Computed values

Q: What does r2SCAN+rVV10 give for amorphous C95H5 at 2.745 g/cm³ (remark: a learned potential made the glass)?
A: The Young's modulus is 478 GPa, the mean coordination is 3.36, the mean bond length is 1.480 Å, the formation energy is 0.580 eV/atom and the pressure is 6.5 GPa.

Task: estimate the r2SCAN with HSE06's shift result for melt-quenched amorphous tin silicon tungsten oxide (Sn0.51Si0.29W0.2O2.2) (remark: a learned potential made the glass).
Answer: calculated Tauc gap 3.89 eV and refractive index at 633 nm 1.857

Task: estimate the r²SCAN result for a-Ni-Al (29 at.% Al, balance Ni) (remark: a learned potential made the glass).
Answer: density 7.194 g/cm³, mean coordination 12.1, mean bond length 2.515 Å and formation energy -0.294 eV/atom

Task: estimate the r²SCAN result for melt-quenched amorphous (Nb0.5Ta0.5)2O5 (remark: a learned potential made the glass).
Answer: static dielectric constant 23.4

Task: estimate the r2SCAN+rVV10 result for amorphous Ge49Te27Se24 (remark: a learned potential made the glass).
Answer: density 5.208 g/cm³, Young's modulus 29.8 GPa, mean coordination 2.96, mean bond length 2.615 Å and formation energy -0.0220 eV/atom

Task: estimate the r2SCAN+rVV10 result for amorphous Si67Al33 oxide (remark: a learned potential made the glass).
Answer: density 2.305 g/cm³, Young's modulus 81.2 GPa, mean coordination of the cations 4.04, mean bond length 1.667 Å and formation energy -3.00 eV/atom

Q: What does r2SCAN+rVV10 give for melt-quenched amorphous Se-Sb-Te-Ge (25 at.% Sb, 25 at.% Te and 21 at.% Ge, balance Se) (remark: a learned potential made the glass)?
A: The density is 5.339 g/cm³, the Young's modulus is 23.6 GPa, the mean coordination is 2.75, the mean bond length is 2.667 Å and the formation energy is -0.0679 eV/atom.

Q: What does r2SCAN+rVV10 give for melt-quenched amorphous Ta-Si-O (cation ratio Ta:Si = 86:14) (remark: a learned potential made the glass)?
A: The density is 6.835 g/cm³, the Young's modulus is 90.8 GPa, the mean coordination of the cations is 5.39, the mean bond length is 1.921 Å and the formation energy is -3.01 eV/atom.